First-principles data

GaAlN2 (Cm), (010) slab, film thickness 6.3 Å
functional: HSE06@PBE
ionization energy: 6.8 eV

clausthalite (PbSe), (001) slab, film thickness 9.3 Å
functional: WC
ionization energy: 4.6 eV

Ga4AlAs5 (I-4), (100) surface, 9.0 Å film
functional: PBEsol
ionization energy: 4.9 eV

Na2HgO2 (I4/mmm), (110) surface, 4.9 Å film
functional: vdW-DF-cx
ionization energy: 4.5 eV

cubic Ag2O, (111) slab, film thickness 11.1 Å
functional: LDA
ionization energy: 5.6 eV

laurionite-type HPbOBr, (100) slab, film thickness 10.9 Å
functional: r2SCAN
ionization energy: 6.8 eV

GaS, neutral S-on-Ga antisite in a sheet, 36-atom cell
functional: vdW-DF2
remark: doubtful
ionization energy: 6.2 eV

InAl2P2As (Imm2), (100) slab, film thickness 4.0 Å
functional: PBE+D3(BJ)
ionization energy: 5.7 eV

Ga3PAsSb (P3m1), (11-20) slab, film thickness 6.1 Å
functional: PBEsol+D3
ionization energy: 5.0 eV

Cd3ZnSe4 (Cm), (010) slab, film thickness 4.2 Å
functional: HSE06@PBE
ionization energy: 6.5 eV

Zn3SSeTe (P3m1), (11-20) slab, film thickness 8.2 Å
functional: PBEsol
ionization energy: 5.6 eV

CdZnSSe (R3m), (11-20) slab, film thickness 6.0 Å
functional: PBE
ionization energy: 5.8 eV

AlVC2 (P6_3mc), (10-10) slab, film thickness 8.6 Å
functional: LDA
ionization energy: 5.4 eV

Pb4SnS2Te3 (R-3m), (11-20) surface, 4.4 Å film
functional: PBEsol
ionization energy: 4.8 eV

α-Bi2O3 (P2_1/c), (010) slab, film thickness 8.1 Å
functional: rSCAN
ionization energy: 5.3 eV

WMoSSe3 (Cm), two-dimensional crystal, 1-layer slab
functional: r²SCAN+D3(BJ)
remark: doubtful
ionization energy: 5.4 eV